Crystal; System; Functional; Remark; Conduction band minimum below the vacuum level [eV]
InS; sheet, on the lattice of InSe; r²SCAN; -; 4.85
Sb2OS2; isolated sheet, +4.8% in-plane uniaxial strain perpendicular to the shortest lattice vector; HSE06; -; 3.11
Sn3ZrS7Se; isolated sheet; PBE; -; 5.88
PtSnS4; isolated sheet, +2% equibiaxial in-plane strain; PBE; -; 4.90
MoV2O8; isolated sheet, +1% uniaxial strain along the shortest lattice vector, other dimensions fixed; rSCAN; doubtful; 7.25
ordered ZnSe0.5Te0.5; isolated sheet, lattice fixed to that of Sn2SeTe; PBE; doubtful: a control may not isolate what it is meant to, or may not be quite as described; 4.00
SnBiSbSe4; sheet; r²SCAN; doubtful; 4.91
TiPt2S2Se4; sheet, -1% uniaxial strain along a shortest lattice vector; r²SCAN; doubtful; 4.95
ordered MoSe0.5S1.5; isolated sheet, -0.8% equibiaxial in-plane strain; HSE03; doubtful; 3.58
AlCuTe2; isolated sheet, +6% in-plane uniaxial strain perpendicular to the shortest lattice vector; HSEsol; -; 3.78
ZnSnSe2; isolated sheet; HSE06@PBE; doubtful; 3.85
Al2ZnSe4; isolated sheet, lattice fixed to that of ZnAl2S4; HSE06@PBE; -; 3.19
NbBiSn2O6; isolated sheet; BLYP; -; 2.50
GeBiSbTe4; sheet; PBEsol; doubtful; 4.76
Ga4Te2SeS; sheet, +2% uniaxial strain along a shortest lattice vector; PBE; doubtful; 4.13
SnZrS4; isolated sheet; PBEsol; -; 6.29
GeSb2Se2Te2; isolated sheet; LDA; doubtful; 5.38
As2Se3; isolated sheet, uniaxial ε = -0.8% along the shortest lattice translation; PBEsol; -; 3.81
GaInSSe; isolated sheet; LDA; doubtful; 4.51
ZnTeO4; isolated sheet; PBE; -; 6.00
PbCdO2; isolated sheet, -1% equibiaxial in-plane strain; PBEsol; doubtful; 2.54
MnBr2; sheet; PBE; -; 4.43
AlSe; isolated sheet; r²SCAN; -; 3.75
InSbSeTe2; isolated sheet; PBE; doubtful; 4.99
GaSbSe2Te; sheet; PBEsol; doubtful; 5.19
SnTiS4; isolated sheet, +3% equibiaxial in-plane strain; PBE; -; 6.35
HfSnS4; isolated sheet; PBEsol; -; 6.26
GaInS3; isolated sheet, lattice fixed to that of InGaSe3; PBEsol+SOC; doubtful; 6.46
MoTe2; isolated sheet, -1.2% equibiaxial in-plane strain; PBE; -; 3.65
PtSSe; isolated sheet; LDA; doubtful; 5.02
MoO2; isolated sheet, +4% equibiaxial in-plane strain; HSE06; -; 6.32
Sc2SnSe4; isolated sheet; r²SCAN; doubtful; 5.68